DFT-PBEsol run on Hf4AuGeC2 (P-6m2, #187) finished: bulk modulus = 170 GPa
SevenNet-l3i5 (machine-learned potential) run on CrGa12 (Im-3, #204) finished: bulk modulus = 57 GPa
PET-OMAD-S (machine-learned potential) run on HfHgS2 (R-3m, #166) finished: bulk modulus = 25 GPa
DFT-PBEsol run on Ag2SrO2 (P-3m1, #164) finished: bulk modulus = 98 GPa
MACE-MPA-0 (machine-learned potential) run on Fe5PtPdNi (Amm2, #38) finished: bulk modulus = 164 GPa
PET-OMAD-S (machine-learned potential) run on SrWAs3 (C2/m, #12) finished: bulk modulus = 40 GPa
SevenNet-l3i5 (machine-learned potential) run on Mg2Co2Pb (P4/mbm) (remark: doubtful: it relaxed to a cell whose proportions differ from the given one's by over 8%) finished: bulk modulus = 68 GPa
SevenNet-l3i5 (machine-learned potential) run on NaCl-type YSe finished: bulk modulus = 77 GPa [observed: bulk modulus = 82 GPa]